DFT results

Compound  Space group  Case  Method  Remark  Highest phonon wavenumber at q = 0 (without LO–TO splitting) [cm⁻¹]
CsNaGe2F6  Pm  -  PET-MAD-S 1.6 (machine-learned potential)  without LO-TO splitting  556
Cs2PdBr3Cl  No. 38  -  HSE06  without LO-TO splitting  296
BeZn3S4  No. 160  +2.4% strain applied along the [1-100] axis  r²SCAN  without LO-TO splitting  594
ZrGa2  No. 191  -  MACE-MPA-0 (machine-learned potential)  without LO-TO splitting  292
FeRu3Ga12  Amm2  -  PET-MAD-S 1.6 (machine-learned potential)  without LO-TO splitting  308
InGaSb2  No. 115  -  PET-OMat-S (machine-learned potential)  without LO-TO splitting  199
BeCd3S2Se2  R3m  on the lattice of BeZn3S2Se2  PBEsol  without LO-TO splitting  680
ScV5  Cmmm  -  PBEsol  without LO-TO splitting  273
Al3PAsSb  No. 8  -  PET-OMAD-S (machine-learned potential)  without LO-TO splitting  410
Ba2OsBiO6  No. 148  -1.5% strain applied along the [1-100] axis  MACE-MPA-0 (machine-learned potential)  not the ground state; doubtful: the cells may differ in a second way, such as a distortion that only some of them made, so their differences needn't come from the stated change; without LO-TO splitting  664
Sr2H3Br  No. 164  -  HSE06  without LO-TO splitting  1005
Cr2Mn  Cmcm  -1.6% biaxial strain in the (010) plane  MEAM (force field)  without LO-TO splitting  254